Simulation summary

With r²SCAN, we obtain for a Cl_Si substitutional defect at the Σ5 (210)[001] symmetric tilt GB in NiSi2 (fluorite) (substituting for Si 1.1 Å from the boundary plane, one solute atom per 1.30 nm²) (remark: not checked against measurements; the solute relaxes over 1 Å off that site) a segregation energy from a substitutional site in bulk NiSi2 (negative if bound) of -1.65 eV.